First-principles data

According to PBEsol, the copper tin sulfide Cu2SnS3 (Imm2) (remark: without LO-TO splitting) has a highest phonon wavenumber at q = 0 (without LO–TO splitting) of 341 cm^-1.
According to SG4, the indium oxide InO (I4/mmm) has an atomic volume of 18.2 Å³/atom.
According to PBEsol, Al4N3As (Pmm2) (remark: without LO-TO splitting) has a highest phonon wavenumber at q = 0 (without LO–TO splitting) of 687 cm^-1.
According to r²SCAN, the beryllium indium aluminum telluride BeInAlTe4 (I-4) has a C33 of 56.03 GPa, a C44 of 29.22 GPa, a highest Gamma-point phonon wavenumber of the calculated cell of 427.4 cm^-1, a Poisson's ratio (Hill) of 0.252, a longitudinal sound speed in the polycrystalline material of 3.568 km s⁻¹ and a polycrystalline transverse sound velocity of 2.056 km s⁻¹.
According to PET-OMat-S (machine-learned potential), MoIr2CuAl4 (P4mm) has a K0 of 175 GPa.
According to HSE06, PbVO2H (P4/mmm) (remark: not the ground state) has a C44 of 65.02 GPa, a maximum local spin moment of 1.532 μ_B, a Poisson's ratio (Hill) of 0.264, a longitudinal sound speed in the polycrystalline material of 5.518 km s⁻¹, a polycrystalline transverse sound velocity of 3.124 km s⁻¹ and a Debye characteristic temperature from elastic data of 455.2 K.
At the PBEsol level, the yttrium silver telluride YAgTe2 (P3m1) (remark: doubtful) shows a κl,avg (300 K) of 1.214 W/mK, a lattice thermal conductivity perpendicular to the c axis at 300 K of 1.394 W/mK and a mean phonon thermal conductivity κph at 300 K, excluding phonon-isotope scattering of 1.216 W/mK.
At the PBEsol level, the indium aluminum arsenide In3AlAs4 (P3m1) shows a unit-cell edge length a of 4.219 Å, a lattice constant c of 13.89 Å, a crystal density of 5.204 g/cm³ and a ⟨dNN⟩ of 2.564 Å.
According to HSE06, FePd3Al4 intermetallic (P4/mmm) (remark: without LO-TO splitting) has a highest phonon wavenumber at q = 0 (without LO–TO splitting) of 423 cm^-1.
According to r²SCAN, CdGaAsS (R3m) (+2% (0001) biaxial strain, out-of-plane dimension fixed) has an E(ε) − E(0) of 8.164 meV atom⁻¹ and an average in-plane stress (tensile positive) of 2.811 GPa.
According to optB86b-vdW, the strontium copper oxide SrCu2O3 (Pmmn) (ε = -1.5% along [001], all other strain components zero) has a density of electronic states g(E) within roughly 0.4 eV on either side of the Fermi level of 0.302 states/eV per atom.
At the BEEF-vdW level, MoIr7 intermetallic (Fm-3m) shows a Poisson's ratio (Hill) of 0.234, a longitudinal sound speed in the polycrystalline material of 5.439 km s⁻¹, a polycrystalline transverse sound velocity of 3.204 km s⁻¹ and a Debye characteristic temperature from elastic data of 431.4 K.
According to HISS, the calcium indium aluminum fluoride CaInAlF6 (P312) has an atomic volume of 17.4 Å³/atom.
According to MACE-MPA-0 (machine-learned potential), the magnesium copper boride MgCu3B (Pm-3m) has a longitudinal sound speed in the polycrystalline material of 4.994 km s⁻¹, a polycrystalline transverse sound velocity of 2.467 km s⁻¹ and a Debye characteristic temperature from elastic data of 353.2 K.
At the r²SCAN+SOC level, the hafnium zirconium germanide HfZrGe (P4/nmm) shows a density of electronic states g(E) within roughly 0.2 eV on either side of the Fermi level of 0.615 states/eV per atom.
According to r²SCAN, Ta3Mo5 intermetallic (Cmmm) has an atomic volume of 16.4 Å³/atom.